Calculated properties

| Compound | System | Theory | d_min(Si-Ru) [Å] | d_min(Si-Al) [Å] | net atomic charge of the Si solute from Bader analysis [e] | Extra boundary-normal displacement of the grains compared with the clean boundary (positive = expansion) [Å] |
|---|---|---|---|---|---|---|
| Si substituting for Ru at the Σ9 (221)[1-10] symmetric tilt grain boundary in CsCl-type RuAl | 3.75 solute atoms per nm² | r2SCAN | 2.35 | 2.45 | -0.31 | 0.08 |